Computed values

| compound | symmetry | system | functional | remark | volume per atom [Å³/atom] |
|---|---|---|---|---|---|
| V4NiGaC2 | #187 | - | MACE-MPA-0 (machine-learned potential) | - | 11.5 |
| TiNbGe | #129 | - | optB88-vdW | - | 16.6 |
| BaGeAs2O8 | #12 | under biaxial strain of -3% in the (001) plane | DFT-PBEsol | - | 13.3 |
| W3MoS3Se5 | #156 | - | GFN1-xTB (tight binding) | doubtful: it relaxed to a cell whose proportions differ from the given one's by over 8% | 18.2 |